We ran r²SCAN+SOC + Boltzmann transport on Ir1 Li1 (P6̄m2, no. 187) (remark: the same calculation in r2SCAN missed its lab check) and found that its electron mean free path at 295 K, as ρλ over the phonon-limited resistivity (along a) is 6.24 nm, its electron mean free path at 295 K, as ρλ over the phonon-limited resistivity (along c) is 3.38 nm, its current-weighted electron mean free path at 295 K (along a) is 7.64 nm and its current-weighted electron mean free path at 295 K (along c) is 5.34 nm.
When Ca1 Ni2 P2 (I4/mmm, no. 139) is calculated with r²SCAN + Boltzmann transport (remark: this method missed its lab check), the electron mean free path at 295 K, as ρλ over the phonon-limited resistivity (along a) is 7.69 nm, the electron mean free path at 295 K, as ρλ over the phonon-limited resistivity (along c) is 10.8 nm, the current-weighted electron mean free path at 295 K (along a) is 9.53 nm and the current-weighted electron mean free path at 295 K (along c) is 11.9 nm.
We ran r²SCAN + Boltzmann transport on hafnium lead carbide MAX phase (remark: this method missed its lab check) and found that its electron mean free path at 295 K, as ρλ over the phonon-limited resistivity (along a) is 8.01 nm, its electron mean free path at 295 K, as ρλ over the phonon-limited resistivity (along c) is 7.42 nm, its current-weighted electron mean free path at 295 K (along a) is 8.49 nm and its current-weighted electron mean free path at 295 K (along c) is 8.04 nm.
We ran r²SCAN + Boltzmann transport on Ni2 Sc1 Si2 (I4/mmm, no. 139) (remark: this method missed its lab check) and found that its electron mean free path at 295 K, as ρλ over the phonon-limited resistivity (along a) is 5.46 nm, its electron mean free path at 295 K, as ρλ over the phonon-limited resistivity (along c) is 6.03 nm, its current-weighted electron mean free path at 295 K (along a) is 6.41 nm and its current-weighted electron mean free path at 295 K (along c) is 6.96 nm.
When L12 ScRh₃ is calculated with PBEsol + Boltzmann transport (remark: the same calculation in r2SCAN missed its lab check), the electron mean free path at 295 K, as ρλ over the phonon-limited resistivity is 5.13 nm and the current-weighted electron mean free path at 295 K is 6.38 nm.
We ran r²SCAN+SOC + Boltzmann transport on CaAg2Ge2 (I4/mmm) (remark: the same calculation in r2SCAN missed its lab check) and found that its electron mean free path at 295 K, as ρλ over the phonon-limited resistivity (along a) is 13.2 nm, its electron mean free path at 295 K, as ρλ over the phonon-limited resistivity (along c) is 14.2 nm, its current-weighted electron mean free path at 295 K (along a) is 14.0 nm and its current-weighted electron mean free path at 295 K (along c) is 14.3 nm.
When γ2′-AuCd is calculated with r²SCAN+SOC + Boltzmann transport (remark: the same calculation in r2SCAN missed its lab check), the electron mean free path at 295 K, as ρλ over the phonon-limited resistivity (along a) is 10.8 nm, the electron mean free path at 295 K, as ρλ over the phonon-limited resistivity (along b) is 9.14 nm, the electron mean free path at 295 K, as ρλ over the phonon-limited resistivity (along c) is 9.70 nm, the current-weighted electron mean free path at 295 K (along a) is 11.2 nm, the current-weighted electron mean free path at 295 K (along b) is 10.0 nm and the current-weighted electron mean free path at 295 K (along c) is 10.1 nm.
We ran RPBE + Boltzmann transport on Ta3Be2 (P4/mbm) (remark: the same calculation in r2SCAN missed its lab check; the phonons aren't converged; the mean free path is too short for Boltzmann transport to be reliable) and found that its electron mean free path at 295 K, as ρλ over the phonon-limited resistivity (along a) is 2.96 nm, its electron mean free path at 295 K, as ρλ over the phonon-limited resistivity (along c) is 3.13 nm, its current-weighted electron mean free path at 295 K (along a) is 3.30 nm and its current-weighted electron mean free path at 295 K (along c) is 3.52 nm.
When hexagonal Laves phase ReBe₂ is calculated with RPBE + Boltzmann transport (remark: the same calculation in r2SCAN missed its lab check), the electron mean free path at 295 K, as ρλ over the phonon-limited resistivity (along a) is 5.83 nm, the electron mean free path at 295 K, as ρλ over the phonon-limited resistivity (along c) is 5.77 nm, the current-weighted electron mean free path at 295 K (along a) is 6.23 nm and the current-weighted electron mean free path at 295 K (along c) is 6.34 nm.
We ran r²SCAN + Boltzmann transport on C15 ZrMo2 (Fd-3m) (remark: this method missed its lab check) and found that its electron mean free path at 295 K, as ρλ over the phonon-limited resistivity is 9.33 nm and its current-weighted electron mean free path at 295 K is 10.2 nm.
We ran PBEsol + Boltzmann transport on V2B3 (Cmcm) (remark: the same calculation in r2SCAN missed its lab check) and found that its electron mean free path at 295 K, as ρλ over the phonon-limited resistivity (along a) is 9.15 nm, its electron mean free path at 295 K, as ρλ over the phonon-limited resistivity (along b) is 8.90 nm, its electron mean free path at 295 K, as ρλ over the phonon-limited resistivity (along c) is 8.73 nm, its current-weighted electron mean free path at 295 K (along a) is 10.1 nm, its current-weighted electron mean free path at 295 K (along b) is 9.78 nm and its current-weighted electron mean free path at 295 K (along c) is 9.82 nm.
We ran r²SCAN + Boltzmann transport on L12 ZrIr₃ (remark: this method missed its lab check) and found that its electron mean free path at 295 K, as ρλ over the phonon-limited resistivity is 9.21 nm and its current-weighted electron mean free path at 295 K is 11.5 nm.
When zirconium disilicide (Cmcm, no. 63) is calculated with r²SCAN + Boltzmann transport (remark: this method missed its lab check), the electron mean free path at 295 K, as ρλ over the phonon-limited resistivity (along a) is 15.3 nm, the electron mean free path at 295 K, as ρλ over the phonon-limited resistivity (along b) is 12.3 nm, the electron mean free path at 295 K, as ρλ over the phonon-limited resistivity (along c) is 15.2 nm, the current-weighted electron mean free path at 295 K (along a) is 17.0 nm, the current-weighted electron mean free path at 295 K (along b) is 13.1 nm and the current-weighted electron mean free path at 295 K (along c) is 16.7 nm.
We ran RPBE + Boltzmann transport on Cu2ScAl (Fm-3m) (remark: the same calculation in r2SCAN missed its lab check) and found that its electron mean free path at 295 K, as ρλ over the phonon-limited resistivity is 8.42 nm and its current-weighted electron mean free path at 295 K is 9.27 nm.
When Ag2ScAl (Fm-3m) is calculated with PBEsol + Boltzmann transport (remark: the same calculation in r2SCAN missed its lab check), the electron mean free path at 295 K, as ρλ over the phonon-limited resistivity is 7.65 nm and the current-weighted electron mean free path at 295 K is 8.28 nm.
When LiPd2Sn (Fm-3m) is calculated with r²SCAN+SOC + Boltzmann transport (remark: the same calculation in r2SCAN missed its lab check; the phonons aren't converged; the lattice has imaginary phonons at 295 K in one or more functionals), the electron mean free path at 295 K, as ρλ over the phonon-limited resistivity is 8.93 nm and the current-weighted electron mean free path at 295 K is 11.3 nm.
When beta-tungsten monoboride is calculated with RPBE + Boltzmann transport (remark: the same calculation in r2SCAN missed its lab check), the electron mean free path at 295 K, as ρλ over the phonon-limited resistivity (along a) is 4.76 nm, the electron mean free path at 295 K, as ρλ over the phonon-limited resistivity (along b) is 5.51 nm, the electron mean free path at 295 K, as ρλ over the phonon-limited resistivity (along c) is 4.49 nm, the current-weighted electron mean free path at 295 K (along a) is 5.19 nm, the current-weighted electron mean free path at 295 K (along b) is 6.11 nm and the current-weighted electron mean free path at 295 K (along c) is 5.31 nm.
We ran r²SCAN + Boltzmann transport on CsCl-type ScPd (remark: this method missed its lab check) and found that its electron mean free path at 295 K, as ρλ over the phonon-limited resistivity is 7.65 nm and its current-weighted electron mean free path at 295 K is 8.04 nm.
When Ge2 Lu1 Ni2 (I4/mmm, no. 139) is calculated with r²SCAN+SOC + Boltzmann transport (remark: the same calculation in r2SCAN missed its lab check), the electron mean free path at 295 K, as ρλ over the phonon-limited resistivity (along a) is 3.97 nm, the electron mean free path at 295 K, as ρλ over the phonon-limited resistivity (along c) is 5.40 nm, the current-weighted electron mean free path at 295 K (along a) is 5.12 nm and the current-weighted electron mean free path at 295 K (along c) is 6.12 nm.
When Al3Ni (Pnma) is calculated with r²SCAN + Boltzmann transport (remark: this method missed its lab check), the electron mean free path at 295 K, as ρλ over the phonon-limited resistivity (along a) is 12.6 nm, the electron mean free path at 295 K, as ρλ over the phonon-limited resistivity (along b) is 10.3 nm, the electron mean free path at 295 K, as ρλ over the phonon-limited resistivity (along c) is 10.9 nm, the current-weighted electron mean free path at 295 K (along a) is 14.8 nm, the current-weighted electron mean free path at 295 K (along b) is 11.6 nm and the current-weighted electron mean free path at 295 K (along c) is 12.2 nm.
When AuIn2 (Fm-3m) is calculated with r²SCAN + Boltzmann transport (remark: this method missed its lab check), the electron mean free path at 295 K, as ρλ over the phonon-limited resistivity is 14.4 nm and the current-weighted electron mean free path at 295 K is 15.6 nm.
When α-molybdenum disilicide (I4/mmm, no. 139) is calculated with RPBE + Boltzmann transport (remark: the same calculation in r2SCAN missed its lab check), the electron mean free path at 295 K, as ρλ over the phonon-limited resistivity (along a) is 30.8 nm, the electron mean free path at 295 K, as ρλ over the phonon-limited resistivity (along c) is 33.6 nm, the current-weighted electron mean free path at 295 K (along a) is 32.9 nm and the current-weighted electron mean free path at 295 K (along c) is 34.5 nm.
We ran PBEsol + Boltzmann transport on B2 ScRu (Pm-3m) (remark: the same calculation in r2SCAN missed its lab check) and found that its electron mean free path at 295 K, as ρλ over the phonon-limited resistivity is 7.56 nm and its current-weighted electron mean free path at 295 K is 9.18 nm.
We ran PBEsol + Boltzmann transport on L10 PtZn (remark: the same calculation in r2SCAN missed its lab check) and found that its electron mean free path at 295 K, as ρλ over the phonon-limited resistivity (along a) is 36.0 nm, its electron mean free path at 295 K, as ρλ over the phonon-limited resistivity (along c) is 33.4 nm, its current-weighted electron mean free path at 295 K (along a) is 38.1 nm and its current-weighted electron mean free path at 295 K (along c) is 36.2 nm.